First-principles data

When the (100) facet of Ba2InO3F (P4/nmm) (10.4 Å film) is calculated with HSE06, the theoretical Eg (direct) is 3.196 eV.
When a P dopant on a N site in LaRh2Si2N (I4/mmm) (1 in 5) is calculated with PBEsol+DMFT, the maximum dynamically screened moment of a d shell in the paramagnetic state is 0.044 Bohr magnetons and the maximum equal-time d-shell moment is 1.164 Bohr magnetons.